Computed values

[r2SCAN meta-GGA] carborundum (P6_3mc, no. 186), 4H, compression ∥ [0001], uniaxial stress condition: interatomic distance of the most elongated Si-C neighbor pair at 21% strain in compression = 1.865 Å, interatomic distance of the most elongated Si-C neighbor pair at 21.5% strain in compression = 1.868 Å, interatomic distance of the most elongated Si-C neighbor pair at 22% strain in compression = 1.871 Å